Calculations on the reaction BCl3 → BCl2* + Cl* on amorphous Al$_2$O$_3$ surface bearing 7.2 OH groups per nm² (1.11 nm² supercell, gas pressure 10 Pa) with transition-state theory on rev-vdW-DF2//r²SCAN+rVV10 (remark: this method missed its lab check on sticking probabilities; includes a surface proton's move; one patch of a glass that a learned potential made; other bonds change too; the product can fall back, so it assumes a further step that takes 1 s; the slab has a lower form) yield a log10 of the net rate per site in s⁻¹, ignoring competing reactions (150 °C) of -3.5, a log10 of the net rate per site in s⁻¹, ignoring competing reactions (250 °C) of -2.8, a log10 of the net rate per site in s⁻¹, ignoring competing reactions (350 °C) of -3.6 and a log10 of the net rate per site in s⁻¹, ignoring competing reactions (450 °C) of -4.9.
Calculations on the etch step (*O)3SiH + HF(g) → (*O)2SiHF + *OH (HF breaking the Si-O back bond) on α-cristobalite SiO2(101) with 4.9 single silanols per nm² (1.63 nm² cell) with HSE06-D3(BJ)//r²SCAN+rVV10 with a ωB97M-V cluster correction (remark: r2SCAN+rVV10 missed its lab check on barriers) yield an activation barrier (from the adsorbed state) of 1.53 eV, a transition-state energy (relative to the separated reactants) of 0.89 eV and a reverse barrier of 0.84 eV.
Calculations on rhombohedral InGaZnO$_4$ (R3m) with La substituting for 25% of the Zn (3.1×10²¹ dopants per cm³) (Ga and Zn on separate crystal planes, periodically arranged neutral dopants, cell fixed to the undoped r2SCAN one, spin-orbit interaction omitted) with r²SCAN (remark: not checked against measurements) yield a computed band gap of the undoped host of 1.748 eV.
Calculations on the reaction Al(EtCp)(CH3)* → Al(EtCp)* + CH3* on Al-terminated RuAl(100) with RPBE//rev-vdW-DF2 yield an activation barrier from the adsorbed reactant of 1.25 eV.
With HSE06 on r²SCAN geometries, we obtain for an In atom (with a share of the trapped electrons; neighbours O at 2.13, 2.19, 2.38 and 2.61 Å; nearest metal Zn at 2.94 Å; 2.87 Å from the defect) at interstitial H (charge -1; as a hydroxyl; nearest metals Ga at 2.4 Å, Ga at 2.6 Å, Zn at 2.9 Å, In at 2.9 Å and Zn at 3.0 Å) in amorphous InGaZnO4 (remark: such values missed their lab check, which had only other elements; a learned potential made the glass; it may ionize in a larger cell; metals trap two of the electrons, and in HSE06 such forms are almost never as stable as charge +1; includes a lasting rearrangement of the glass) a quadrupole coupling C_Q of ¹¹⁵In of 220 MHz and a field-gradient asymmetry η of 0.51.
Calculations on a Zn substitutional on Si in orthorhombic disilicon dinitride oxide (Si$_2$N$_2$O) (space group Cmc2$_1$, no. 36) (charge +1, spin 3/2, about C1 symmetry, nucleus: O with 1 Si at 1.58 Å and 1 Zn at 1.81 Å, 2.97 Å from the atom with the most spin) with r²SCAN on HSE06 geometries (remark: not fully relaxed; in a test radical the isotropic part was over 25% off the all-electron value) yield an isotropic ¹⁷O hyperfine coupling a of -4.85 MHz and an axial ¹⁷O hyperfine coupling b (A∥ = a + 2b) of -4.42 MHz.
With HSE06 on r²SCAN+rVV10 geometries, we obtain for La-doped layered hexagonal Al$_{0.67}$Sc$_{0.33}$N (4.17% of cation sites, layers held flat) (fully relaxed, single Al$_{30}$Sc$_{16}$La$_2$N$_{48}$ SQS) (remark: this method missed its lab check) a computed band gap (counting any defect levels) of 2.45 eV.
With r²SCAN+rVV10, we obtain for polar o-Hf$_{0.5}$Zr$_{0.5}$O$_2$ with 6.25% of the cations replaced by Y and 1.56% of the O sites left vacant as compensation ((001)-oriented film, ε = -2% (biaxial), one Hf$_{15}$Zr$_{15}$Y$_2$O$_{63}$ special quasirandom structure, monodomain, x1 along the long cell axis, x3 along P referenced to fluorite) (remark: not checked against measurements) an elastic constant C44 of 90 GPa, an elastic constant C55 of 92 GPa and an elastic constant C66 of 135 GPa.
Calculations on OH-terminated a-HfO$_2$ (6.7 OH/nm² before exposure) after taking up 3.3 HCl/nm² (simulation cell with a 1.20 nm² cross-section parallel to the surface) with r²SCAN+rVV10 (remark: a rebuilt layer, which a real surface needn't reach; one patch of a glass that a learned potential made) yield a shift of the vacuum level from the unmodified surface (against the potential deep in the slab) of 0.86 eV.
With rev-vdW-DF2, we obtain for an ordered monolayer of the alcohol C4H10O (R-OH → RO* + ½ H2, R = butyl) on clean Co(0001) (remark: this kind of calculation missed its lab check) a packing density with the lowest energy per molecule (out of 3.81, 4.76 and 5.44) of 3.81 molecules/nm².
Calculations on gaseous WF3(NH2) (name: amidotrifluorotungsten) with ωB97M-V//ωB97X-D3(BJ) yield a change in the cation's energy on relaxing from the neutral's geometry of -1.22 eV and a change in the anion's energy on relaxing from the neutral's geometry of -0.36 eV.
Calculations on the reaction Al(N(CH3)2)2* + TiF4* → Al(N(CH3)2)2F* + TiF3* on Al-terminated γ-TiAl(110) with harmonic transition-state theory on rev-vdW-DF2 (remark: this method missed its lab check on barriers) yield a log10 of the forward rate constant in s⁻¹ (200 °C, per site at unit coverages) of 8.0, a log10 of the forward rate constant in s⁻¹ (300 °C, per site at unit coverages) of 8.8, a log10 of the forward rate constant in s⁻¹ (400 °C, per site at unit coverages) of 9.4 and a log10 of the backward rate constant in s⁻¹ (300 °C, per site at unit coverages) of 12.2.
With r²SCAN+rVV10, we obtain for wurtzite-structure AlN with 8.33% of its cation sites occupied by Sc ((0001) layer under equibiaxial strain of -1%, one Al$_{44}$Sc$_4$N$_{48}$ special quasi-random cell, domain-wall-free polarity inversion through the h-BN-like layered structure) a volume per cation site (at the transition state) of 18.72 Å³, a c/a ratio (at the transition state) of 1.437 and a computed band gap (at the transition state) of 3.03 eV.
With r²SCAN+rVV10, we obtain for the reaction Ga* + F* + Zn(C2H5)2(g) → Ga(C2H5)* + ZnF(C2H5)(g) at a top Ga atom (originally bonded to 3 F and 2 O) on F-terminated β-Ga$_2$O$_3$(010) (11.6 F/nm²) (simulation cell with a 1.37 nm² cross-section parallel to the surface) (remark: not checked against measurements; the surface is metastable, as it has a lower form) a reaction energy of the ligand's uptake of -0.28 eV.
Calculations on a near-interface N dangling bond with two Si back bonds for Si$_3$N$_4$ on polar-oriented Al$_{0.25}$Ga$_{0.75}$N (2.7 Å into the amorphous Si3N4 from interface 1, the metal face, (0001), of Al0.25Ga0.75N against Si3N4, total charge 0, reaction: N• + H2 → N-H + H) with RPBE + transition-state theory with a kT/h prefactor (remark: one path at one site in one model; the released atom ends up bonded, not free; not checked against measurements) yield a log10 of the zero-point-corrected forward rate per second (at 125 °C) of 10.8, a log10 of the zero-point-corrected forward rate per second (at 400 °C) of 11.9, a log10 of the zero-point-corrected reverse rate per second (at 125 °C) of -4.8 and a log10 of the zero-point-corrected reverse rate per second (at 400 °C) of 2.7.
With r²SCAN+rVV10, we obtain for (diisopropylamino)silane adsorbed on a full inhibitor layer of (dimethylamino)trimethylsilane (bound by SiMe3(NMe2) → SiC5H14N* + ½ H2; 1.9 per nm²) on bare Ru(0001) (1.57 nm² cell) a shortest distance from the molecule's H to an inhibitor's H of 2.23 Å, a height of the precursor's Si above the undisturbed layer's top heavy atom of 1.5 Å and a net Bader charge of the adsorbed molecule of 0.00 e.
With r²SCAN+rVV10, we obtain for H$_2$S adsorbed at the bare (001) face of β-Mo$_2$N (undissociated, 0.69 molecules/nm²) (remark: the surface is metastable, as it has a lower form; at best metastable, as a reacted form is lower in r2SCAN+rVV10; a bond of the surface opens) a net Bader charge on the adsorbate of -0.03 e and a work function change on adsorption of -0.33 eV.
Calculations on the reaction SiH2Cl2(g) → SiH2Cl* + Cl* (dissociative adsorption) at the two atoms of one dimer (bare Si and bare Si) on H-passivated Si(001)-2×1, except at the reaction site, with a single subsurface As atom just below that site (cell cross-section 2.36 nm² parallel to the surface) with HSE06-D3(BJ)//r²SCAN+rVV10 (remark: r2SCAN+rVV10 missed its lab check on barriers; a barrierless path may exist) yield an activation barrier (from the adsorbed state) of 0.30 eV, a transition-state energy (relative to the separated reactants) of -0.25 eV, a reverse barrier of 1.38 eV and an overall barrier (largest rise from any state to a later one) of 0.30 eV.
Calculations on the gas-phase ion-pair formation e⁻ + C6H5Br → Ph⁺ + Br⁻ + e⁻ (parent molecule: bromobenzene) with B2GP-PLYP-D3(BJ)//ωB97X-D3(BJ) (remark: not checked against measurements) yield a thermochemical threshold energy at 0 K of 8.43 eV.
With transition-state theory on r²SCAN-D4//PBE0-D3(BJ), we obtain for the gas-phase reaction BMe3 + H2O → BMe2(OH) + CH4 (remark: not checked against measurements; the barrier from the reactants' complex may be much higher) a log10 of the rate per molecule in s⁻¹ under 100 Pa of the co-reactant (200 °C) of -6.3, a log10 of the rate per molecule in s⁻¹ under 100 Pa of the co-reactant (300 °C) of -4.8 and a log10 of the rate per molecule in s⁻¹ under 100 Pa of the co-reactant (400 °C) of -3.7.
Calculations on a regular Si-O bond near the interface of SiO2 on Si(001) (0.7 Å into the amorphous SiO2 from interface 1, total charge 0, reaction: among the atoms of Si-O + H2O, a step that breaks O-H and forms Si-O and O-H) with HSE06 (remark: one path at one site in one model; a more direct path may be much lower; not checked against measurements) yield a reverse barrier of 0.35 eV.
With r²SCAN+rVV10, we obtain for the reaction O-H* + Ru(tmm)(CO)3 → O-Ru(CO)3(tmm·H)* (Ru(tmm)(CO)3 = tricarbonyl(trimethylenemethane)ruthenium) at a full inhibitor layer of trimethoxy(propyl)silane (bound by Si(nPr)(OMe)3 + H* → SiC5H13O2* + CH4O; 2.0 per nm²), less one molecule per cell, on amorphous TiO$_2$ surface bearing 4.1 OH groups per nm² (cell footprint 1.46 nm²) (remark: not checked against measurements; one patch of a glass that a learned potential made) a transition-state energy (relative to the separated reactants) of 0.41 eV, an activation barrier (from the adsorbed state) of 1.23 eV, a shift of the transition-state energy by the inhibitor (inhibited less uninhibited surface, each at its best site) of 0.13 eV and a reaction energy (from the separated reactants to the adsorbed products) of -0.75 eV.
Calculations on a Ga atom (bonded to 4 O at 1.82 to 2.01 Å) in amorphous In-Ga-Zn oxide (In:Ga:Zn = 3:2:1) (defect-free, quenched sample 1) with LAK on r²SCAN geometries (remark: such values missed their lab check; a learned potential made the glass; the sign means little, as η is near 1) yield a quadrupole coupling C_Q of ⁷¹Ga of 23.6 MHz.
Calculations on the CTB on (111) in cubic copper (Cu) (space group Fm$\bar{3}$m, no. 225) with RPBE on r²SCAN geometries (remark: not checked against measurements) yield a fault energy of 19.8 mJ/m².
Calculations on the gas-phase dissociative electron attachment e⁻ + CoCp(N2) → Co(N2) + Cp⁻ with PBE0-D3(BJ)//ωB97X-D3(BJ) (remark: not checked against measurements; a ground state's spin is unsure) yield a thermochemical threshold energy at 0 K of 1.96 eV.
Calculations on polar orthorhombic (Pca21) HfO$_2$ with Ce on 6.25% of the cation sites ((001) film, ε$_{xx}$ = ε$_{yy}$ = -3%, single SQS cell (Hf$_{30}$Ce$_2$O$_{64}$)) with r²SCAN+rVV10 yield an effective coordination number of Ce of 6.6, a mean bond length of Ce of 2.234 Å, an effective coordination number of Hf of 6.8, a mean bond length of Hf of 2.110 Å, an effective coordination number of O of 3.4 and a mean bond length of O of 2.113 Å.
Calculations on an O vacancy binding two H atoms in amorphous In-Ga-Zn-O (In:Ga:Zn = 1:4:1) with HSE06 (remark: a learned potential made the glass; not checked against measurements) yield a standard deviation over sites of the reaction energy per H of filling the vacancy from H2 gas (charge 0 when empty and 0 when filled, Fermi level at the conduction band minimum) of 0.24 eV and a standard deviation over sites of the reaction energy per H of filling the vacancy from H2 gas (charge +2 when empty and 0 when filled, Fermi level at the conduction band minimum) of 0.24 eV.
With harmonic transition-state theory on optB88-vdW//rev-vdW-DF2, we obtain for the reaction CCHCHCC* → CHCC* + CHC* on Al/Co-terminated CoAl(110) (remark: the same calculation in rev-vdW-DF2 missed its lab check on barriers) a log10 of the forward rate constant in s⁻¹ (200 °C) of -5.0, a log10 of the forward rate constant in s⁻¹ (300 °C) of -1.9, a log10 of the forward rate constant in s⁻¹ (400 °C) of 0.3 and a log10 of the backward rate constant in s⁻¹ (300 °C, per site at unit coverages) of 6.8.
Calculations on the bound H–vacancy pair, with the vacancy on the Si site, in cubic trinickel silicide (Ni$_3$Si) (space group Pm$\bar{3}$m, no. 221) (nearest neighbors of H: 3 Ni) with r²SCAN yield a shortest H-Ni distance of 1.66 Å and a distance of H from the nearest ideal Si site (a vacated one) of 1.12 Å.
Calculations on a H interstitial in CuAu-I ordered In$_{0.5}$Ga$_{0.5}$As (space group P$\bar{4}$m2, no. 115) (ordered alloy, lowest-energy configuration for each charge state) with r²SCAN (remark: not checked against measurements) yield a relaxation volume (charge +1, Fermi level at the valence band top) of 14.8 Å³, a relaxation volume (charge +1, Fermi level at the conduction band bottom) of 30.2 Å³, a slope of the formation energy with tensile biaxial strain in the (001) plane (charge +1, Fermi level at the valence band top) of -107 meV/%, a slope of the formation energy with tensile strain under uniaxial stress along [100] of the tetragonal cell (charge +1, Fermi level at the valence band top, minimum over orientations) of -72 meV/% and a slope of the formation energy with tensile strain under uniaxial stress along [100] of the tetragonal cell (charge +1, Fermi level at the valence band top, maximum over orientations) of -33 meV/%.
With transition-state theory on optB88-vdW//r²SCAN+rVV10, we obtain for aniline adsorbed on silicon (100) surface, 2×1 dimer reconstruction, with one hydrogen atom on each dimer atom (cell footprint 1.18 nm²) (remark: not checked against measurements) a log10 of the rate constant of molecular desorption in s⁻¹ (150 °C) of 11.4, a log10 of the rate constant of molecular desorption in s⁻¹ (250 °C) of 12.4 and a log10 of the rate constant of molecular desorption in s⁻¹ (350 °C) of 12.9.
With one-shot HSE06 on r²SCAN+rVV10 orbitals and geometries, we obtain for a slab model of the monoclinic ZrO$_2$ (100) surface (P21/c, free-standing, 6 cation layers) (ε$_∥$ = -1.5% (biaxial), no surface passivation) (remark: not checked against measurements; the k-mesh can miss a band edge) an electron affinity (from the bulk band edge, mean of both faces) of 3.00 eV.